Simulation summary

At the r2SCAN+rVV10 level, the reaction O-H* + O-Mg(C5H5)* → (O)2Mg* + CpH (later ligand exchange; following O-H* + MgCp2 → O-Mg(C5H5)* + CpH; the grafted Mg is bonded to one O and one OH of the surface) on α-cristobalite SiO2(101) with 4.9 single silanols per nm² (1.63 nm² cell) shows a slab HOMO energy vs. vacuum before reaction of -5.92 eV and a lowest unoccupied orbital energy of the unreacted slab on the vacuum scale of -1.74 eV.